DFT results

Within GGA-PBEsol, orthorhombic Pt2Ni3Co3Fe6 (Amm2, no. 38) is found to have a mean interatomic distance between nickel and its 8 nearest neighbouring atoms of 2.458 Å.

monoclinic Sn4AgAuNiCo (Cm, no. 8) was studied in r²SCAN, where its mean interatomic distance between nickel and its 8 nearest neighbouring atoms equals 2.631 Å and its mean interatomic distance between cobalt and its 8 nearest neighbouring atoms equals 2.614 Å.